monoclinic ZrK2Te3 [C2/m] by r²SCAN+rVV10 -> calculated band gap 1.30 eV
orthorhombic Ca2NF [Pmmn] by HSE -> calculated band gap 3.08 eV